## InGaZnO<sub>4</sub> (IGZO) (#10), complex formed by a fluorine-for-oxygen substitution and a lithium-for-zinc substitution (F<sub>O</sub>–Li<sub>Zn</sub>), cation-ordered structure, lowest-energy configuration for each charge state
HSE06 hybrid DFT results
remark: the supercell may bias an open shell's anisotropy; a charge isn't stable at this strain; not checked against measurements
transition level above the valence band top at -2% biaxial strain in the (001) plane (+1/0): 0.234 eV

## overall reaction TiBr<sub>4</sub>(g) + 2 SiH<sub>4</sub>(g) = TiSi<sub>2</sub>(s) + 2 H<sub>2</sub>(g) + 4 HBr(g)
CCSD(T) with measured sublimation enthalpies and rev-vdW-DF2's formation energy of the solid results
reaction enthalpy at 298 K: 2.10 eV

## amorphous SiO<sub>2</sub> carrying 2.1 O-bound trimethylsilyl groups and 2.1 OH on each square nanometer, etch step (*O)3Si(OH) + HCl(g) → (*O)2SiCl(OH) + *OH (HCl breaking the Si-O back bond), Si site with initial Si-O bond lengths of 1.61, 1.61, 1.62 and 1.65 Å, cleavage of the 1.65 Å bond, 1.45 nm² surface cell
HSE06-D3(BJ)//r2SCAN+rVV10 results
remark: one patch of a glass that a learned potential made; one site of one small amorphous model; the reference surface relaxed to a lower form
computed gap of the thin slab with its surface states (before the step): 6.57 eV
highest occupied level of the slab (before the step, relative to vacuum): -7.62 eV
lowest unoccupied level of the slab (before the step, relative to vacuum): -1.05 eV
computed gap of the thin slab with its surface states (at the transition state): 6.44 eV
computed gap of the thin slab with its surface states (with the products adsorbed): 6.59 eV

## gas-phase dissociation Hhfac⁺ → CF3C(OH)CC(O)CF3 + H⁺, parent molecule: hexafluoroacetylacetone (enol)
ωB97M-V//ωB97X-D3(BJ) results
remark: not checked against measurements
dissociation energy at 0 K: 8.39 eV

## gaseous Mo(OMe)⁻, quintet, anion of: methoxomolybdenum
ωB97X-D3(BJ) results
zero-point energy: 1.091 eV
lowest harmonic wavenumber: 58 cm-1
highest harmonic wavenumber: 2988 cm-1

## adsorbate-free GaN(11-20), reaction Be (adatom) + Ga (top layer) → Be (top layer) + Ga (adatom) (an adatom's exchange into the top layer), in-plane supercell area 1.14 nm²
r2SCAN+rVV10 results
remark: not checked against measurements
reaction energy: -1.82 eV

## freestanding (10-10)-oriented film of wurtzite AlN (P63mc, 6 cation layers thick), 2×1 surface unit cell, area 31 Å², H<sub>2</sub>O adsorbed on both sides, 2 on each
r2SCAN+rVV10 results
remark: not checked against measurements; sensitive to the arrangement of H; the k-mesh can miss a band edge
ionisation energy (mean of both faces): 6.25 eV
electron affinity (mean of both faces): 2.12 eV
computed band gap (counting any surface states): 4.13 eV

## Si(100)-(2×1):Cl with one Cl per dimer atom, BCl3 adsorbed, in-plane cell area 1.18 nm²
r2SCAN+rVV10 results
remark: not checked against measurements
molecular adsorption energy (negative if bound): -0.25 eV

## I_Al in γ-TiAl(110) (Al termination, depth 5.5 Å), indexed on the four-atom unit cell
rev-vdW-DF2 results
remark: this method missed its lab check on pure metals
substitution energy (I taken from gaseous HI minus ½ H2, Al returned to solid Al): 2.16 eV

## amorphous In-Ga-Zn-O (In:Ga:Zn = 1:2:1), O atom (bonded to 3 Ga; 3.55 Å from the defect) at an O vacancy holding two H (charge 0; as two H on metals; the missing O was bonded to 1 In, 2 Ga and 1 Zn; nearest metals Zn at 1.9 Å, Ga at 2.0 Å, In at 2.2 Å, Ga at 3.0 Å and Ga at 3.2 Å)
r2SCAN meta-GGA results
remark: such values missed their lab check; a learned potential made the glass; includes a lasting rearrangement of the glass
quadrupole coupling C_Q of ¹⁷O: 4.55 MHz
field-gradient asymmetry η: 0.39

## gaseous InMe2I, name: iododimethylindium
ωB97M-V without VV10//ωB97X-D3(BJ) results
dipole moment: 3.34 D

## Mo_W–H_ad complex in free-standing monolayer 2H-WSe<sub>2</sub>
HSE06 hybrid DFT results
most stable charge with Fermi level in mid gap: 0.00 e
highest stable charge: 1 e
lowest stable charge: -1 e

## the reaction MoOBr2* → MoOBr* + Br* on Mo/N-terminated β-Mo2N(001)
harmonic transition-state theory on rev-vdW-DF2 results
remark: this method missed its lab check on barriers
log10 of the forward rate constant in s⁻¹ (200 °C): 9.2
log10 of the forward rate constant in s⁻¹ (300 °C): 9.8
log10 of the forward rate constant in s⁻¹ (400 °C): 10.2
log10 of the backward rate constant in s⁻¹ (300 °C, per site at unit coverages): 1.1

## the gas-phase ligand exchange MoO2F2 + SiH2Cl2 → MoH(O)2F + SiHCl2F
CCSD(T)//ωB97X-D3(BJ) results
remark: not checked against measurements; its basis overbinds saddles with such heavy atoms, so the barrier is probably too low
activation enthalpy at 298 K (from separated reactants, singlet path): 58.0 kJ/mol

## elementary step *SiHF → *SiF + *H on tetragonal-phase MoSi<sub>2</sub>(110) with mixed Mo/Si termination
optB88-vdW//rev-vdW-DF2 results
remark: the same calculation in rev-vdW-DF2 missed its lab check
activation barrier from the adsorbed reactant: 0.59 eV

## clean Cu(111), ordered monolayer of the sulfonic acid C12H26O3S (R-SO3H → RSO3* + ½ H2, R = dodecyl), molecules packed at 3.64 per nm², 1 to a cell
r2SCAN+rVV10 on rev-vdW-DF2 geometries results
remark: not checked against measurements
reaction energy per molecule (from the uncoated surface and the gas, negative if favourable): -2.18 eV
work function of the uncoated surface: 4.95 eV

## alpha-Al2O3 (R-3c), N on O's site next to N on O's site, charge +2, spin 1, about C1 symmetry, nucleus: Al with 4 O at 1.74 to 2.08 Å and 2 N at 1.94 to 2.08 Å, 1.94 Å from the atom with the most spin
DD-PBE0 on HSE06 geometries results
remark: the isotropic part lacks core polarization
isotropic ²⁷Al hyperfine coupling a: -8.55 MHz
axial ²⁷Al hyperfine coupling b (A∥ = a + 2b): 2.81 MHz

## clean Ru(0001), reaction Ru(EtCp)2 → C14H17Ru* + H* (by C-H scission; Ru(EtCp)2 = bis(ethylcyclopentadienyl)ruthenium) at a full inhibitor layer of 3-hexyne (bound by hexyne → C6H9* + ½ H2; 3.2 per nm²), in-plane cell area 1.57 nm²
r2SCAN+rVV10 results
remark: not checked against measurements; an unconfirmed saddle
transition-state energy (relative to the separated reactants): 1.21 eV
activation barrier (from the adsorbed state): 1.98 eV
shift of the transition-state energy by the inhibitor (inhibited less uninhibited surface, each at its best site): 3.50 eV

## sinoite (disilicon dinitride oxide), phosphorus-for-silicon substitution (P<sub>Si</sub>), ground-state configuration in each charge state
DD-r2SCAN results
remark: not checked against measurements
relaxation volume (charge -1, Fermi level at the valence band top): 6.8 Å³
relaxation volume (charge -1, Fermi level at the conduction band bottom): -3.3 Å³
slope of the formation energy with tensile biaxial strain in the (001) plane (charge -1, Fermi level at the valence band top): -152 meV/%
slope of the formation energy with tensile strain under uniaxial stress along [100] (charge -1, Fermi level at the valence band top): -25 meV/%

## isolated system of one neutral chlorine atom and one neutral tantalum atom, lowest state found, impact parameter b = 0, vs. E<sub>cm</sub>
scalar-relativistic CCSD(T) results
remark: not checked against measurements
distance of closest approach (at 300 eV): 0.822 Å
distance of closest approach (at 1000 eV): 0.586 Å
distance of closest approach (at 3000 eV): 0.4156 Å

## amorphous In-Ga-Zn-O (In:Ga:Zn = 2:1:1), Ga atom (bonded to 5 O; to 6 O without the defect; 2.45 Å from the defect) at an O vacancy holding two H (charge +2; as one H on metal and a hydroxyl; the missing O was bonded to 1 In, 1 Ga and 2 Zn; nearest metals In at 1.8 Å, Zn at 2.0 Å, Zn at 2.2 Å, Ga at 2.4 Å and Zn at 3.6 Å)
r2SCAN meta-GGA results
remark: such values missed their lab check; a learned potential made the glass
quadrupole coupling C_Q of ⁷¹Ga: 16.4 MHz
field-gradient asymmetry η: 0.66

## the gas-phase reaction SiMe3(acac) → SiMe2(acac) + Me, acac: acetylacetonato
a collision-limit estimate on ωB97M(2)//PBE0-D3(BJ) results
remark: not checked against measurements
log10 of an upper bound on the high-pressure rate constant in s⁻¹ (200 °C): -3.5
log10 of an upper bound on the high-pressure rate constant in s⁻¹ (300 °C): 0.2
log10 of an upper bound on the high-pressure rate constant in s⁻¹ (400 °C): 2.8

## monoclinic hafnium oxide (#14), sulfur-for-oxygen substitution (S<sub>O</sub>), charge +1, spin 1/2, on the O site with 3 Hf at a mean 2.08 Å, about C1 symmetry, nucleus: O with 3 Hf at 2.07 to 2.14 Å, 2.58 Å from the atom with the most spin
HSE06 hybrid DFT results
remark: this charge is never the stable one
net p spin on the atom (in its PAW sphere): 0.021 electrons

## oxidative addition Ru(tmm)(CO)<sub>2</sub>(g) + N<sub>2</sub>H<sub>4</sub>(g) → Ru(NH<sub>2</sub>)<sub>2</sub>(tmm)(CO)<sub>2</sub>(g), tmm: trimethylenemethane
ωB97M-V//ωB97X-D3(BJ) results
remark: this method missed its lab check on activation energies; spin-contaminated
activation enthalpy at 298 K (from separated reactants, singlet path): 186.0 kJ/mol